{"formula": "Fe2CuCo2NiGa2", "sg": "P-4m2", "xc": "DFT (PBEsol)", "magnetic moment per atom [μB per atom]": 0.91}